Calculated properties

## cubic TaW3 (Pm-3n, cubic)
MACE-MPA-0 (machine-learned potential) results
remark: without LO-TO splitting
highest Γ-point phonon frequency: 165 cm⁻¹